compound; system; functional; remark; result
TiN(111), with a full layer of O in the places of the next N, and H on one O in three; "reaction Ru(cymene)(chd) → Ru(cymene)* + chd (with further changes of bonds; Ru(cymene)(chd) = (1,3-cyclohexadiene)(p-cymene)ruthenium), 0.93 nm² cell, gas at 10 Pa"; transition-state theory on optB88-vdW//r2SCAN+rVV10; "not checked against measurements; other bonds change too; with estimated vibrations"; "Arrhenius activation energy of desorption of the gaseous product (250 °C) 0.70 eV; log10 of the rate constant of desorption of the gaseous product in s⁻¹ (250 °C) 6.6"
Si(100)-(2×1), with one H on each dimer atom, carrying the product of Si-H* + MoCp2H2 → Si-MoH2(C5H5)* + CpH; reaction MoH2(C5H5)* + H2 → MoH3* + CpH, supercell area 1.18 nm², p_gas = 10 Pa; transition-state theory on optB88-vdW//r2SCAN+rVV10; "not checked against measurements; the precursor's own reaction is doubtful"; "Arrhenius activation energy of desorption of the gaseous product (250 °C) 2.59 eV; log10 of the rate constant of desorption of the gaseous product in s⁻¹ (250 °C) -6.8"
amorphous Si₃N₄ surface with 4.3 F atoms and 4.3 NH groups per nm²; reaction N-H* + Ru(EtCp)2 → N-Ru(EtCp)* + EtCpH (Ru(EtCp)2 = bis(ethylcyclopentadienyl)ruthenium), supercell area 1.16 nm², p_gas = 10 Pa; transition-state theory on r2SCAN+rVV10; "not checked against measurements; its edge-sharing tetrahedra may be unusually reactive; one patch of a glass that a learned potential made; the slab has a lower form"; "Arrhenius activation energy of desorption of the gaseous product (250 °C) 1.66 eV; log10 of the prefactor of desorption of the gaseous product in s⁻¹ (250 °C) 19.6; log10 of the rate constant of desorption of the gaseous product in s⁻¹ (250 °C) 3.6"
aminated monoclinic HfO2(001), with 3.8 bridging NH2 and 3.8 bridging OH per nm²; "reaction N-H* + MoO2Cl2 → N-MoO2Cl* + HCl at a full inhibitor layer of aniline (bound by aniline + NH2* → C6H6N* + NH3; 3.8 per nm²), less one molecule per cell,, 1.06 nm² cell, gas at 10 Pa"; transition-state theory on optB88-vdW//r2SCAN+rVV10; "not checked against measurements; the slab has a lower form; with estimated vibrations"; "Arrhenius activation energy of desorption of the gaseous product (400 °C) 0.55 eV; log10 of the rate constant of desorption of the gaseous product in s⁻¹ (400 °C) 11.4"